Computed values

crystal & symmetry & method & remark & highest Γ-point phonon frequency [cm-1] \\
\hline
Ag$_5$Pd$_4$ & I4/mmm, #139 & EAM (force field) & without LO-TO splitting & 175 \\
CuNiPdLa$_2$ & P2$_1$/m, #11 & r²SCAN & without LO-TO splitting & 161 \\
Ge$_2$SbTe$_4$ & C2/m, #12 & GGA-PBEsol & without LO-TO splitting & 187 \\
AlPt$_2$MgCa & I-4m2, #119 & PET-OMat-S (machine-learned potential) & without LO-TO splitting & 326 \\
Sn$_2$GeSi$_2$ & C2/m, #12 & MACE-MPA-0 (machine-learned potential) & without LO-TO splitting & 374 \\
NiSr$_8$Ba$_6$ & R-3, #148 & GGA-PBEsol & without LO-TO splitting & 138 \\
AlInS$_3$ & C2/m, #12 & rVV10 & without LO-TO splitting & 463 \\
PtCoFe$_2$B$_2$ & Fmm2, #42 & GGA-PBEsol & without LO-TO splitting & 524 \\
SnAg$_5$ & C2/m, #12 & PET-OMAD-S (machine-learned potential) & without LO-TO splitting & 165 \\
ZnAg$_2$F$_5$ & Cmcm, #63 & GGA-PBEsol & without LO-TO splitting & 449 \\
Ir$_3$RuLa$_2$ & P6$_3$/mmc, #194 & GGA-PBEsol & without LO-TO splitting & 234 \\
Cd2SnGeAs4 & I-42m & PET-OMat-S (machine-learned potential) & without LO-TO splitting & 240 \\
SnNi$_2$BaSb & P4/nmm, #129 & GGA-PBEsol & without LO-TO splitting & 189 \\
ZnV$_2$N & P6$_3$/mmc, #194 & PET-MAD-S 1.6 (machine-learned potential) & without LO-TO splitting & 610 \\
LaYRhCu & F-43m & GGA-PBEsol & without LO-TO splitting & 139 \\
MnNbAs & P-62m, #189 & GGA-PBEsol & not the ground state; without LO-TO splitting & 299 \\
Ir$_2$RuW$_3$ & P4/mmm, #123 & PET-OMat-S (machine-learned potential) & without LO-TO splitting & 206 \\
ZnAgHf & P-62m, #189 & GGA-PBEsol & without LO-TO splitting & 188 \\
InMgCa & P4/nmm, #129 & MACE-MPA-0 (machine-learned potential) & without LO-TO splitting & 205 \\
Pd$_3$Sr$_2$ & Cmce, #64 & GGA-PBEsol & without LO-TO splitting & 223 \\
Ga2Al3P3Sb2 & Imm2 & GGA-PBEsol & without LO-TO splitting & 422 \\
ZnCoIr$_2$ & P4mm, #99 & SevenNet-l3i5 (machine-learned potential) & without LO-TO splitting & 230 \\
La5Ag4Sn & P4/mmm & GGA-PBEsol & without LO-TO splitting & 134 \\
Ag$_2$La$_4$O & I4/mmm, #139 & MACE-MPA-0 (machine-learned potential) & without LO-TO splitting & 218 \\